First-principles data

When BiMgS2Cl [#12] is calculated with r2SCAN, the hole effective mass along b is 1.1 mₑ, the hole mass 7° off [10−1] is 1.5 mₑ and the hole mass 9° off [101] is 2.1 mₑ.
When CsK2CdH5 [#140] is calculated with r2SCAN, the valence-band hole effective mass within the ab plane is 3.3 mₑ and the hole eff. mass (c direction) is 0.62 mₑ.
When KAg2Br3 [#59] is calculated with r2SCAN+rVV10, the mh* (∥ a) is 0.54 mₑ, the hole eff. mass (c direction) is 12 mₑ and the hole effective mass along b is 23 mₑ.
We ran r2SCAN+U on LaMnO4 [I41/amd] and found that its valence-band hole effective mass within the ab plane is 9.4 mₑ and its hole eff. mass (c direction) is 0.94 mₑ.
When Sr6Se5 [#12] is calculated with r2SCAN+rVV10, the hole mass 9° off [101] is 2.1 mₑ, the hole mass 9° off [10−1] is 5.3 mₑ and the hole effective mass along b is 6.4 mₑ.
We ran r2SCAN+rVV10 on Tl2AtBr [R-3m] and found that its valence-band hole effective mass within the ab plane is 0.38 mₑ and its hole eff. mass (c direction) is 0.46 mₑ.
We ran r2SCAN+rVV10 on Tl2HfI6 [R-3] and found that its valence-band hole effective mass within the ab plane is 0.89 mₑ and its hole eff. mass (c direction) is 2.6 mₑ.
When BiCuTeO6 [#13] is calculated with r2SCAN, the hole effective mass along b is 4.4 mₑ, the effective mass of holes at 18° to the a-axis is 4.8 mₑ and the hole mass 18° off the ab-plane normal is 8.8 mₑ.